Computed values

Task: estimate the rev-vdW-DF2 result for an ordered monolayer of the phosphonic acid C11H23O3P (R-PO(OH)2 → RPO3H* + ½ H2, R = undec-10-enyl) on clean RuAl(110) surface (coverage 3.19 molecules nm⁻², 2 per surface cell) (remark: r2SCAN+rVV10's magnetism here may be an artefact).
Answer: number of gauche bonds in the tails 0 per cell, mean number of bonds to the surface 2 per molecule, mean bond length from the molecule's O to the surface's Al 1.88 Å and mean bond length from the molecule's O to the surface's Ru 2.23 Å

Task: estimate the rev-vdW-DF2 result for an ordered monolayer of the phosphonic acid C18H39O3P (R-PO(OH)2 → RPO3H* + ½ H2, R = octadecyl) on pristine (001) surface of β-Mo2N (coverage 3.69 molecules nm⁻², 2 per surface cell) (remark: r2SCAN+rVV10's magnetism here may be an artefact; protons moved, so the layer isn't quite the equation's product).
Answer: number of gauche bonds in the tails 0 per cell, mean number of bonds to the surface 3 per molecule and mean bond length from the molecule's O to the surface's Mo 2.17 Å

Task: estimate the rev-vdW-DF2 result for an ordered monolayer of the thiol C10H5F17S (R-SH → RS* + ½ H2, R = 1H,1H,2H,2H-perfluorodecyl) on adsorbate-free Re(0001) surface (coverage 3.81 molecules nm⁻², 1 per surface cell).
Answer: number of gauche bonds in the tails 1 per cell, mean number of bonds to the surface 3 per molecule and mean bond length from the molecule's S to the surface's Re 2.42 Å

Task: estimate the rev-vdW-DF2 result for an ordered monolayer of the alkyne C10H18 (R-C≡CH → RCC* + ½ H2, R = octyl) on clean NiAl(110) surface (coverage 4.33 molecules nm⁻², 1 per surface cell).
Answer: number of gauche bonds in the tails 0 per cell, mean number of bonds to the surface 6 per molecule, mean bond length from the molecule's C to the surface's Al 2.05 Å and mean bond length from the molecule's C to the surface's Ni 2.10 Å

Task: estimate the rev-vdW-DF2 result for an ordered monolayer of the alcohol C10H5F17O (R-OH → RO* + ½ H2, R = 1H,1H,2H,2H-perfluorodecyl) on bare Cu(100) (2.63 molecules per nm², 1 per cell).
Answer: number of gauche bonds in the tails 0 per cell, mean number of bonds to the surface 4 per molecule and mean bond length from the molecule's O to the surface's Cu 2.17 Å

Task: estimate the rev-vdW-DF2 result for an ordered monolayer of the thiol C4H10S (R-SH → RS* + H*, R = butyl, H* on a surface anion) on clean MgO(100) surface (coverage 3.25 molecules nm⁻², 2 per surface cell) (remark: protons moved, so the layer isn't quite the equation's product).
Answer: number of gauche bonds in the tails 0 per cell, mean number of bonds to the surface 1 per molecule and mean bond length from the molecule's S to the surface's Mg 2.71 Å

Q: What does rev-vdW-DF2 give for an ordered monolayer of the sulfonic acid C10H5F17O3S (R-SO3H → RSO3* + H*, R = 1H,1H,2H,2H-perfluorodecyl, H* on a surface anion) on pristine (010) surface of β-Ga2O3 (coverage 1.46 molecules nm⁻², 1 per surface cell)?
A: The number of gauche bonds in the tails is 0 per cell, the mean number of bonds to the surface is 2 per molecule and the mean bond length from the molecule's O to the surface's Ga is 1.94 Å.

Task: estimate the rev-vdW-DF2 result for an ordered monolayer of the sulfonic acid C12H26O3S (R-SO3H → RSO3* + H*, R = dodecyl, H* on a surface anion) on bare rutile TiO2(110) (3.49 molecules per nm², 2 per cell) (remark: sensitive to the slab's thickness).
Answer: number of gauche bonds in the tails 0 per cell, mean number of bonds to the surface 1.5 per molecule and mean bond length from the molecule's O to the surface's Ti 2.07 Å

Q: What does rev-vdW-DF2 give for an ordered monolayer of the thiol C8H18S (R-SH → RS* + ½ H2, R = octyl) on adsorbate-free Nb(110) surface (coverage 5.21 molecules nm⁻², 2 per surface cell)?
A: The number of gauche bonds in the tails is 0 per cell, the mean number of bonds to the surface is 3.5 per molecule and the mean bond length from the molecule's S to the surface's Nb is 2.53 Å.

Task: estimate the rev-vdW-DF2 result for an ordered monolayer of the phosphonic acid C8H19O3P (R-PO(OH)2 → RPO3* + H2, R = octyl) on adsorbate-free Al(111) surface (coverage 4.84 molecules nm⁻², 1 per surface cell) (remark: the molecules pull a cation off the surface, and may etch it).
Answer: number of gauche bonds in the tails 0 per cell, mean number of bonds to the surface 3 per molecule and mean bond length from the molecule's O to the surface's Al 1.80 Å